First-principles data

Within HISS, sodium uranate(V) [Pm-3m] is found to have a mean electron effective mass of 1.27 electron masses.

Within MACE-MPA-0 (machine-learned potential), intermetallic BaMg5Ni2 [Immm] is found to have a formation energy of -0.10 eV per atom.

Within PBE+U, Eu6Ir2N6O [R-3] is found to have a volume of 17.8 Å³ per atom.

C28H22O2S4 [P21/c] was studied in r2SCAN+D3(BJ) (remark: without LO-TO splitting), where its highest zone-center phonon frequency equals 3241 cm⁻¹.

Within rVV10, SnGe2S4Te2 [Cm] is found to have a calculated band gap of 0.00 eV.

ordered Hg2Se0.5S0.5 [R-3m] was studied in MACE-MPA-0 (machine-learned potential), where its formation energy equals 0.03 eV per atom.

MgGeAs2 [I-42d] (at 2 GPa) was studied in r2SCAN, where its mean electron effective mass equals 0.12 electron masses.

Within r2SCAN, Sc2MnIr3 [P-3m1] is found to have a density of states within about 0.2 eV of the Fermi level of 0.334 states/eV per atom, a spin polarisation near the Fermi level of 41.26 % and a largest spin moment on one atom of 3.982 μB.